Simulation summary

* AgZrTa (space group Cmme): DFT (r2SCAN) density of electronic states g(E) within roughly 0.2 eV on either side of the Fermi level 0.880 states/eV per atom, G_H 25.87 GPa, Young's modulus (Voigt–Reuss–Hill average) 72.41 GPa, ħω_p (directional average) 4.420 eV, product of resistivity and electron mean free path, averaged over directions 11.41 10⁻¹⁶ Ω m², ν_H 0.399
* Nb2HfC3 (space group Immm), in the unit cell of Nb2TiC3: r2SCAN+SOC density of electronic states g(E) within roughly 0.2 eV on either side of the Fermi level 0.276 states/eV per atom